Calculated properties

We ran r²SCAN + one-dimensional multiphonon theory with HSE06 coupling on a B(Si)-Cu(i) pair in low quartz (SiO2) (total magnetic moment 0 μB for q = 0 and 1 μB for q = -1) (remark: one charge is never the lowest (negative U); the carrier changes its orbital on the way; from an extrapolated curve; such values missed their lab check badly, and real capture can be far faster) and found that its σ_n(T = 300 K) for direct multiphonon capture of an electron at a defect of charge 0 is 3.8e-21 cm². When SiF2(CH3)2 on Pt(111) is calculated with rev-vdW-DF2, the ΔZPE of adsorption is -0.01 eV, the net adsorbate charge (Bader partitioning of the electron density) is -0.02 e, the ΔΦ upon adsorption (1 adsorbate per 1.29 nm²) is 0.00 eV and the wavenumber of the stiffest harmonic adsorbate mode is 3029 cm⁻¹.